| Crystal | Case | Method | Result |
|---|---|---|---|
| (101) surface of α-cristobalite SiO2 with 4.9 F/nm² | ligand transfer F* + Ga(NMe2)3 → NMe2* + GaF(NMe2)2, which hands NMe2 to a top Si atom (originally bonded to 3 O and 1 F), 1.63 nm² cell | r2SCAN+rVV10 | zero-point correction to the activation barrier (from the adsorbed state) -0.03 eV; zero-point correction to the transition-state energy (relative to the separated reactants) 0.03 eV; zero-point correction to the adsorption energy before reaction 0.06 eV; zero-point correction to the reaction energy (from the separated reactants to the separated products) 0.02 eV |
| otherwise chlorine-terminated Ge(001) 2x1 surface | reaction Br* + H* → HBr(g) (recombinative desorption) at the two atoms of one dimer (Ge-Br and Ge-H), 2.56 nm² cell | r2SCAN+rVV10 | zero-point correction to the activation barrier -0.06 eV; zero-point correction to the reaction energy (to the separated products) -0.07 eV |